ErSeI [Pmmn], holes | HSE06 hybrid DFT | Seebeck coefficient at 300 K (doping 1e+18 per cm³) 535 μV/K | Seebeck coefficient at 300 K (doping 1e+19 per cm³) 343 μV/K | Seebeck coefficient at 300 K (doping 1e+20 per cm³) 178 μV/K | Seebeck coefficient at 300 K (doping 1e+21 per cm³) 56 μV/K
AuV2S4 [Imm2] | r2SCAN meta-GGA | mean on site force constant (Au) 121 N/m | mean on site force constant (V) 267 N/m | mean on site force constant (S) 191 N/m
Bi2(SO4)3 [C2/c] | r2SCAN meta-GGA | vibrational free energy (50 K) 88 meV/atom | vibrational free energy (100 K) 86 meV/atom | vibrational free energy (200 K) 74 meV/atom | vibrational free energy (298 K) 56 meV/atom | vibrational free energy (600 K) -31 meV/atom | vibrational free energy (1000 K) -197 meV/atom
YScTeO6 [P-31c] | r2SCAN meta-GGA | electronic permittivity 3.76 | ionic permittivity 9.92 | refractive index 1.94 | birefringence 0.132 | reflectance below the gap 0.102 | electronic polarisability 13.3 Å³ per formula unit
CaSnO3 [Cmcm] | r2SCAN meta-GGA | rms displacement at 298 K (Ca, a) 0.069 Å | rms displacement at 298 K (Ca, b) 0.074 Å | rms displacement at 298 K (Ca, c) 0.089 Å | rms displacement at 298 K (Sn, a) 0.054 Å | rms displacement at 298 K (Sn, b) 0.059 Å | rms displacement at 298 K (Sn, c) 0.056 Å
alpha-ThCl4, at 300 K | r2SCAN+rVV10 | frequency below which heat is carried (50%) 29 cm-1 | frequency below which heat is carried (90%) 80 cm-1
β-SnSe | r2SCAN+rVV10 (remark: has imaginary modes; without LO-TO splitting) | top optical phonon 170 cm-1
ZnScAlO4 [Imma], at 300 K | r2SCAN meta-GGA | cubic forces at classical thermal displacements percent of harmonic 14 | four phonon percent of heat carrying phonons scattering 4 | tunnelling percent of conductivity 3